DFT results

When gaseous SiF2(NHtBu) (name: (tert-butylamido)difluorosilicon) is calculated with binary-encounter-Bethe (BEB) theory on Hartree-Fock orbitals with an ωB97M-V threshold (remark: not checked against measurements), the maximum total ionisation cross section by electron impact is 16.2 Å² and the position of the maximum in the electron ionisation cross-section is 85 eV. When SiH4 adsorbed on bare CoSi2(111), ending in a Si-Co-Si trilayer (coverage 0.91 per nm², reacted: split into SiH3 (on Co) and H (on Co and Si), 1 Si-H bond opened) is calculated with rev-vdW-DF2 (remark: not checked against measurements; other products may be lower), the adsorption energy of the reacted state relative to the gas-phase molecule (negative if exothermic) is -1.41 eV. When CCHCHCO adsorbed on Ru(0001) is calculated with r2SCAN+rVV10//rev-vdW-DF2 (remark: the same calculation in rev-vdW-DF2 missed its lab check), the formation energy referenced to gas-phase CH4, H2O and H2 is 4.04 eV. We ran DD-RSH-CAM on a Ge-for-Ga substitution in monoclinic gallium oxide (4i lattice site, nearest-neighbour shell of 4 O atoms, mean separation 1.85 Å) and found that its nearest-neighbour Ge–O distance, charge state +1 is 1.74 Å and its off-center distance of the Ge dopant, charge state +1 is 0.00 Å.